Calculations on Ca on Al's site next to Si on Al's site in wurtzite AlN in P63mc (charge +1, spin 1/2, about C1 symmetry, nucleus: Al with 4 N at 1.86 to 1.94 Å, 1.94 Å from the atom with the most spin) with HSE06 yield a quadrupole coupling eQVzz/h of ²⁷Al of 9.24 MHz, a field-gradient asymmetry η of 0.33, a net spin on the atom (in its Voronoi cell) of -0.001 electrons, a net s spin on the atom (in its PAW sphere) of -0.002 electrons, a net p spin on the atom (in its PAW sphere) of -0.005 electrons and a net d spin on the atom (in its PAW sphere) of 0.003 electrons.